Simulation summary

formula & space group & system & theory & result \\
\hline
FePt4Ni3 & I4/mmm, tetragonal & - & SOGGA & density of electronic states g(E) within roughly 0.4 eV on either side of the Fermi level 1.194 states/eV per atom; spin polarisation near the Fermi level -34.35 %; largest atomic spin magnetic moment 3.111 μB \\
fluorite-type PtAl2 & Fm-3m & Zn substituting for Pt, 12.5% Zn & SOGGA11 & density of electronic states g(E) within roughly 0.4 eV on either side of the Fermi level 0.379 states/eV per atom \\
LaPtPdIn & R3m, rhombohedral & Cd_In center, on 1 of 8 sublattice sites & HSE06 hybrid DFT & density of electronic states g(E) within roughly 0.4 eV on either side of the Fermi level 0.412 states/eV per atom \\
La2Ag2Al3 & C2/m & Pb substituting for Al (5-fold site), 1 in 12 & TM & density of electronic states g(E) within roughly 0.4 eV on either side of the Fermi level 0.622 states/eV per atom \\